Calculated properties

According to r²SCAN+rVV10+SOC, the (110) facet of Ba4CuZn intermetallic (P4/mmm) (film thickness 11.3 Å) has an electronic DOS in a window of about ±0.2 eV centered on the Fermi energy of 1.023 states/eV per atom.
At the optB86b-vdW level, the (001) surface of bct Sn (I4/mmm) (21.9 Å film) shows an electronic DOS in a window of about ±0.2 eV centered on the Fermi energy of 0.530 states/eV per atom.
According to HSE, V4Pd intermetallic (Fmmm) has an electronic DOS in a window of about ±0.2 eV centered on the Fermi energy of 0.840 states/eV per atom.
At the r²SCAN level, the (10-11) surface of Co5Te6 (R-3) (5.4 Å film) shows an electronic DOS in a window of about ±0.2 eV centered on the Fermi energy of 0.857 states/eV per atom.